DFT results

- RbAgNiCl6 in P312, No. 149: HSE06 size of the largest magnetic moment inside any nickel atomic sphere 1.69 Bohr magnetons, size of the largest magnetic moment inside any silver atomic sphere 0.63 Bohr magnetons, size of the largest magnetic moment inside any chlorine atomic sphere 0.23 Bohr magnetons
- Pd2AuF8 in C2/m: r2SCAN density-of-states mass of conduction electrons 6.0 m_e, effective density of states at the conduction band edge at 300 K 3.7e+20 per cm³, separation between the lowest conduction band and the next one of the same spin 0.02 eV, effective mass (holes) 2.4 m_e, mdh* 5.3 m_e, 300 K effective density of valence-band states NV 3e+20 per cm³
- C16H14N4 in P-1, No. 2: r²SCAN+rVV10 hole effective mass at 13° from [101] 3.0 m_e, effective mass of holes at 9° to the ac-plane normal 19 m_e, hole eff. mass (21° from a) 48 m_e
- SrCuTeF in P4/nmm: r2SCAN ab-plane effective electron mass 0.26 m_e, electron effective mass along c 1.3 m_e
- Cs3TlHg2Br8 in P-3m1: r²SCAN+rVV10 thallium electric field gradient (Vzz) -6.33 ×10²¹ V/m², electric field gradient asymmetry η at the thallium nucleus 0.00
- CaIr2As2 in P3221, No. 154: r2SCAN ΔEf -0.67 eV atom⁻¹
- ZrRh3Si2 in C2/m, No. 12: r2SCAN ε1 at 633 nm 3.2, imaginary dielectric function ε2(633 nm) 24
- CsTiI2Cl in Cmcm, No. 63: r²SCAN+U+rVV10 volume 36.2 Å3/atom
- Sc2Pd2Sn in P4/mbm: r2SCAN DOS at EF with SOC 0.57 per eV per atom
- NbNiGe2 in P4/nmm, No. 129: r2SCAN Bader volume averaged over Nb sites 14.4 Å³, Bader volume averaged over Ni sites 11.8 Å³, Bader volume averaged over Ge sites 16.6 Å³
- Y2MgFeC in P4/mmm: r2SCAN average partial charge on yttrium by Bader partitioning 1.42 e, average partial charge on magnesium by Bader partitioning -0.50 e, average partial charge on iron by Bader partitioning -0.46 e, average partial charge on carbon by Bader partitioning -1.88 e
- Mg2RhGa3 in P63/mmc: r2SCAN second-order elastic constant C11 147 GPa, second-order elastic constant C12 72.0 GPa, second-order elastic constant C13 66.5 GPa, second-order elastic constant C33 195 GPa, second-order elastic constant C44 44.4 GPa
- SrCa2YPd in P4/mmm, No. 123: r2SCAN width of the hyperbolic frequency range 0.00 eV, absorptive part ε2 of the interband dielectric function averaged from 800 to 2500 nm 32
- CaMg7Cu5 in Imm2, No. 44: r2SCAN plasma frequency ωp 5.08 eV, RMS Fermi velocity 6.51 ×10⁵ m/s, λ × ρ0 13.6 ×10⁻¹⁶ Ω m², plasma frequency along the direction where it is lowest 4.95 eV, plasma frequency along the direction where it is highest 5.15 eV, resistivity–mean free path product along the best axis 13.4 ×10⁻¹⁶ Ω m²
- BaPt2Si2 in Fddd, No. 70: r2SCAN CIELAB lightness L* 79, CIELAB a* (+ red, − green) -1, b* 11, C* (CIELAB color) 11
- Na(NH3)2NH2 in C2221, No. 20: r²SCAN+rVV10 dNN(N–H) 1.02 Å, dNN(Na–N) 2.43 Å
- GaCrTe3 in P21/m: r²SCAN+rVV10 Ga 4s electron count per atom (filled states) 1.2, centroid of the occupied Ga 4s PDOS (E_VBM = 0) -7.31 eV, Ga 4p electron count per atom (filled states) 1.9, Cr 3d electron count per atom (filled states) 4.8, centroid of the occupied Cr 3d PDOS (E_VBM = 0) -2.37 eV, Te 5s electron count per atom (filled states) 1.7
- BiThNTe2 in P4/nmm: r²SCAN+rVV10 VB1–VB2 splitting 0.00 eV
- Y2Pt3Zn in Fmmm: r2SCAN ε1 at 633 nm 1.1, imaginary dielectric function ε2(633 nm) 15
- Cs3K2TlF6 in C2/m, No. 12: r2SCAN calculated lowest direct energy gap with spin–orbit effects 4.43 eV
- PrNi2Sb2 in P4/nmm: r2SCAN plasma frequency ωp 3.69 eV, RMS Fermi velocity 5.15 ×10⁵ m/s, λ × ρ0 19.9 ×10⁻¹⁶ Ω m², plasma frequency along the direction where it is lowest 3.15 eV, plasma frequency along the direction where it is highest 3.93 eV, resistivity–mean free path product along the best axis 17.2 ×10⁻¹⁶ Ω m²
- PbSnS2 in Pmc21, No. 26: r²SCAN+rVV10 volume 25.2 Å3/atom
- C13H13NO in P-1, No. 2: r²SCAN+rVV10 C 2p electron count per atom (filled states) 2.8, centroid of the occupied C 2p PDOS (E_VBM = 0) -4.80 eV, H 1s electron count per atom (filled states) 0.6, centroid of the occupied H 1s PDOS (E_VBM = 0) -5.90 eV, O 2p electron count per atom (filled states) 4.7, centroid of the occupied O 2p PDOS (E_VBM = 0) -4.88 eV
- RbNa2Np2O7 in P-1, No. 2: r²SCAN+U O 2p electron count per atom (filled states) 4.7, centroid of the occupied O 2p PDOS (E_VBM = 0) -2.70 eV
- C16H14CdN6 in P21/c, No. 14: HSE06 calculated Eg (direct) 2.90 eV, calculated band-gap energy (incl. SOC) 2.90 eV
- AgPuH2Cl8 in P-1, No. 2: r²SCAN+rVV10 silver electric field gradient (Vzz) -11.9 ×10²¹ V/m², electric field gradient asymmetry η at the silver nucleus 0.16, hydrogen electric field gradient (Vzz) 2.20 ×10²¹ V/m², electric field gradient asymmetry η at the hydrogen nucleus 0.03, abs(CQ) for H 0.152 MHz, highest-frequency H NQR line 0.115 MHz
- Sr3Cu6P5 in Pmmn: r2SCAN volume 17.3 Å3/atom
- CuRuF6 in P-1, No. 2: r2SCAN second-order elastic constant C44 30.2 GPa, second-order elastic constant C55 46.3 GPa, second-order elastic constant C66 28.8 GPa, second-order elastic constant C14 -17.4 GPa, second-order elastic constant C15 0.4 GPa, second-order elastic constant C16 -4.1 GPa
- Cs2NaMnF6 in C2/m, No. 12: r²SCAN+U θCW -0.060 K
- La7Co2In3 in Cmmm: r2SCAN average partial charge on lanthanum by Bader partitioning 1.02 e, average partial charge on cobalt by Bader partitioning -1.33 e, average partial charge on indium by Bader partitioning -1.49 e
- La5CO4 in I4/m, No. 87: r2SCAN dNN(La–O) 2.56 Å, dNN(La–C) 2.61 Å
- CaLa2Ni9 in R3m: r2SCAN plasma frequency ωp 2.41 eV, RMS Fermi velocity 2.31 ×10⁵ m/s, λ × ρ0 20.8 ×10⁻¹⁶ Ω m², plasma frequency along the direction where it is lowest 2.12 eV, plasma frequency along the direction where it is highest 2.55 eV, resistivity–mean free path product along the best axis 19.1 ×10⁻¹⁶ Ω m²